Calculated properties

r2SCAN+rVV10 predicts that a sheet of Hf3ZrSe8 (space group P2/m) (1 layer) has an electron affinity of 5.06 eV.

PBE0@PBE gives a sheet of HfSSe (space group P2/m) (2 layers) an electron affinity of 4.59 eV.

LAK predicts that the (100) surface of Al5As2Sb3 (space group I-4m2) (4.2 Å film) has an electron affinity of 3.57 eV.

HSE06@PBE predicts that a freestanding sheet of InGaSe₂ (space group P-3m1, #164) (1 layer) (remark: doubtful) has an electron affinity of 4.10 eV.

PBE+D3(BJ) predicts that a sheet of SnPtS4 (space group P2/m) (3 layers) has an electron affinity of 4.87 eV.

PBE0@PBE predicts that the (100) facet of In₄AlP₂As₃ (space group C2, #5) (18.7 Å film) has an electron affinity of 2.89 eV.

RPBE gives a sheet of Mo2TeS3 an electron affinity of 3.71 eV.

optB88-vdW gives a freestanding sheet of alpha-stannous oxide (3 layers) an electron affinity of 3.42 eV. When SnO (P4/nmm) is measured, the electron affinity is 3.8 eV (printed film about 4 nm thick, UPS).